Simulation summary

Within rev-vdW-DF2, CH₃CCH* on the Si-terminated hexagonal MoSi₂(101̄1) surface (remark: this method missed its lab check on binding energies) is found to have a harmonic free energy of adsorption at 10 Pa (200 °C) of -1.23 eV, a harmonic free energy of adsorption at 10 Pa (300 °C) of -0.95 eV and a harmonic free energy of adsorption at 10 Pa (400 °C) of -0.68 eV.
Ru(101̄1) with adsorbed N₂ was studied in rev-vdW-DF2 (remark: this method missed its lab check on binding energies), where its harmonic free energy of adsorption at 10 Pa (200 °C) equals 0.26 eV, its harmonic free energy of adsorption at 10 Pa (300 °C) equals 0.50 eV and its harmonic free energy of adsorption at 10 Pa (400 °C) equals 0.75 eV.
Si₂H₆ adsorbed on NiSi(111) exposing both Ni and Si atoms was studied in rev-vdW-DF2 (remark: this method missed its lab check on binding energies; some starts fell apart, so it may be short-lived), where its harmonic free energy of adsorption at 10 Pa (200 °C) equals 0.76 eV, its harmonic free energy of adsorption at 10 Pa (300 °C) equals 1.02 eV and its harmonic free energy of adsorption at 10 Pa (400 °C) equals 1.27 eV.
Within rev-vdW-DF2, Ir(111) with adsorbed IrH(PF₃)₄ (remark: this method missed its lab check on binding energies; some starts fell apart, so it may be short-lived) is found to have a harmonic free energy of adsorption at 10 Pa (200 °C) of 0.74 eV, a harmonic free energy of adsorption at 10 Pa (300 °C) of 1.02 eV and a harmonic free energy of adsorption at 10 Pa (400 °C) of 1.30 eV.
Within r2SCAN+rVV10//rev-vdW-DF2, Mo(110) with adsorbed CH₃CH₂CH₃ (remark: the same calculation in rev-vdW-DF2 missed its lab check on binding energies) is found to have a harmonic free energy of adsorption at 10 Pa (200 °C) of 0.60 eV, a harmonic free energy of adsorption at 10 Pa (300 °C) of 0.82 eV and a harmonic free energy of adsorption at 10 Pa (400 °C) of 1.03 eV.
Within rev-vdW-DF2, Rh(111) with adsorbed C₂H₆ (remark: this method missed its lab check on binding energies) is found to have a harmonic free energy of adsorption at 10 Pa (200 °C) of 0.66 eV, a harmonic free energy of adsorption at 10 Pa (300 °C) of 0.85 eV and a harmonic free energy of adsorption at 10 Pa (400 °C) of 1.04 eV.
CH₃N(CH₃)CH₂C(CH₃)O adsorbed on Al-terminated theta-CuAl₂(001) was studied in r2SCAN+rVV10//rev-vdW-DF2 (remark: the same calculation in rev-vdW-DF2 missed its lab check on binding energies), where its harmonic free energy of adsorption at 10 Pa (200 °C) equals -1.59 eV, its harmonic free energy of adsorption at 10 Pa (300 °C) equals -1.26 eV and its harmonic free energy of adsorption at 10 Pa (400 °C) equals -0.93 eV.
Within RPBE//rev-vdW-DF2, AlCl3 adsorbed on Al-terminated γ-TiAl(110) (remark: the same calculation in rev-vdW-DF2 missed its lab check on binding energies) is found to have a harmonic free energy of adsorption at 10 Pa (200 °C) of 0.04 eV, a harmonic free energy of adsorption at 10 Pa (300 °C) of 0.28 eV and a harmonic free energy of adsorption at 10 Pa (400 °C) of 0.53 eV.
SiH₂Cl₂ adsorbed on the (131) surface of C54-phase TiSi₂ with mixed Si/Ti termination (lattice parameters a < b < c) was studied in rev-vdW-DF2 (remark: this method missed its lab check on binding energies; some starts fell apart, so it may be short-lived), where its harmonic free energy of adsorption at 10 Pa (200 °C) equals -0.45 eV, its harmonic free energy of adsorption at 10 Pa (300 °C) equals -0.20 eV and its harmonic free energy of adsorption at 10 Pa (400 °C) equals 0.05 eV.
Within r2SCAN+rVV10//rev-vdW-DF2, CH₃CHNC(CH₃)NC(CH₂)CH₃ on Ni-terminated δ-Ni₂Si(100), indexed with b < a < c (remark: the same calculation in rev-vdW-DF2 missed its lab check on binding energies) is found to have a harmonic free energy of adsorption at 10 Pa (200 °C) of -1.84 eV, a harmonic free energy of adsorption at 10 Pa (300 °C) of -1.50 eV and a harmonic free energy of adsorption at 10 Pa (400 °C) of -1.15 eV.
Al(CH3)2Cp adsorbed on Al/Rh-terminated RhAl(110) was studied in rev-vdW-DF2 (remark: this method missed its lab check on binding energies), where its harmonic free energy of adsorption at 10 Pa (200 °C) equals -0.83 eV, its harmonic free energy of adsorption at 10 Pa (300 °C) equals -0.50 eV and its harmonic free energy of adsorption at 10 Pa (400 °C) equals -0.17 eV.
Within r2SCAN+rVV10//rev-vdW-DF2, the MoOCl adsorbate on the mixed molybdenum/nitrogen termination of beta-Mo₂N(001) (remark: the same calculation in rev-vdW-DF2 missed its lab check on binding energies) is found to have a harmonic free energy of adsorption at 10 Pa (200 °C) of -4.43 eV, a harmonic free energy of adsorption at 10 Pa (300 °C) of -4.12 eV and a harmonic free energy of adsorption at 10 Pa (400 °C) of -3.82 eV.
Within optB88-vdW//rev-vdW-DF2, SiF3I adsorbed on Si-terminated NiSi2(111) (remark: the same calculation in rev-vdW-DF2 missed its lab check on binding energies) is found to have a harmonic free energy of adsorption at 10 Pa (200 °C) of 0.79 eV, a harmonic free energy of adsorption at 10 Pa (300 °C) of 1.03 eV and a harmonic free energy of adsorption at 10 Pa (400 °C) of 1.27 eV.
Within optB88-vdW//rev-vdW-DF2, CH₃* on mixed Ru/Si-terminated RuSi(110) (CsCl structure) (remark: the same calculation in rev-vdW-DF2 missed its lab check on binding energies) is found to have a harmonic free energy of adsorption at 10 Pa (200 °C) of -0.61 eV, a harmonic free energy of adsorption at 10 Pa (300 °C) of -0.39 eV and a harmonic free energy of adsorption at 10 Pa (400 °C) of -0.17 eV.
Within r2SCAN+rVV10//rev-vdW-DF2, HMe-amd adsorbed on Cu(111) (HMe-amd: N,N'-dimethylacetamidine) (remark: the same calculation in rev-vdW-DF2 missed its lab check on binding energies) is found to have a harmonic free energy of adsorption at 10 Pa (200 °C) of 0.08 eV, a harmonic free energy of adsorption at 10 Pa (300 °C) of 0.35 eV and a harmonic free energy of adsorption at 10 Pa (400 °C) of 0.61 eV.
Within RPBE//rev-vdW-DF2, CH₃NH₂* on Al-terminated Al₃Ti(110) (remark: the same calculation in rev-vdW-DF2 missed its lab check on binding energies) is found to have a harmonic free energy of adsorption at 10 Pa (200 °C) of 0.67 eV, a harmonic free energy of adsorption at 10 Pa (300 °C) of 0.91 eV and a harmonic free energy of adsorption at 10 Pa (400 °C) of 1.15 eV.